DFT results

## Ba3Mo2O7 in I4/mmm
PET-OMAD-S (machine-learned potential) results
C44: 53.28 GPa

## ScTi6W in P-6m2
PET-OMAD-S (machine-learned potential) results
C44: 32.41 GPa

## V3GaO6 in R3
MACE-MPA-0 (machine-learned potential) results
remark: doubtful
C44: 6.02 GPa
Poisson's ratio νH in the Hill approximation: 0.347
polycrystalline longitudinal elastic wave velocity vl: 4.971 km/s
shear sound speed (polycrystalline): 2.408 km/s
Debye temperature from elastic constants: 282.0 K

## Cd2ZnTe3 in I-4m2
PET-OMat-S (machine-learned potential) results
C44: 21.42 GPa
Poisson's ratio νH in the Hill approximation: 0.315
polycrystalline longitudinal elastic wave velocity vl: 3.233 km/s
shear sound speed (polycrystalline): 1.679 km/s
Debye temperature from elastic constants: 172.7 K